Formula  Symmetry  Theory  Remark  Result  experiment
NbRbO₃  P4mm, No. 99  HSE  -  calculated smallest direct band-gap energy Eg,dir 4.14 eV; calculated fundamental gap including spin–orbit effects 3.10 eV; D_calc 4.55 g/cm^3; ΔE vs. competing phases 29 meV/atom  -
YDy₃Se₆  R3, No. 146  HSE  4f levels left out  calculated smallest direct band-gap energy Eg,dir 3.10 eV; calculated fundamental gap including spin–orbit effects 2.70 eV  -
Sm3AlO6  P21/c  HSE  4f levels left out  calculated smallest direct band-gap energy Eg,dir 5.98 eV  -
Ac₂S₃  Pnma, No. 62  HSE  -  calculated smallest direct band-gap energy Eg,dir 2.14 eV; calculated fundamental gap including spin–orbit effects 2.07 eV  -
Nd3TaO7  Cmcm  HSE  4f levels left out  calculated smallest direct band-gap energy Eg,dir 5.07 eV  -
ZrTmKSe₄  P2/c, No. 13  HSE  4f levels left out  calculated smallest direct band-gap energy Eg,dir 1.86 eV  -
Mg6SnO8  P4332  HSE  -  calculated smallest direct band-gap energy Eg,dir 5.53 eV; D_calc 4.25 g/cm^3; ΔE vs. competing phases 52 meV/atom  -
Sr(HF2)2  Fddd  HSE  -  calculated smallest direct band-gap energy Eg,dir 9.78 eV  -
CuCaO₂  P4/mmm, No. 123  HSE  -  calculated smallest direct band-gap energy Eg,dir 3.08 eV; D_calc 4.79 g/cm^3; ΔE vs. competing phases 15 meV/atom  -
GaBe₂HgCuTe₅  C2, No. 5  HSE  -  calculated smallest direct band-gap energy Eg,dir 1.51 eV; calculated fundamental gap including spin–orbit effects 1.30 eV  -
chalcopyrite In₀.₅Ga₀.₅As  -  HSE  -  calculated smallest direct band-gap energy Eg,dir 0.85 eV; calculated fundamental gap including spin–orbit effects 0.73 eV  In0.5Ga0.5As (alloy): band gap = 0.8 eV (polycrystal, 100 K, direct, n = 5e16 to 2.5e18 cm-3, photoconductivity); In0.5Ga0.5As (alloy, F-43m): band gap = 0.72 eV (polycrystal, 300 K, direct, n = 5e16 to 2.5e18 cm-3, photoconductivity)
MgSO₄  I4̄, No. 82  HSE  -  calculated smallest direct band-gap energy Eg,dir 7.48 eV  -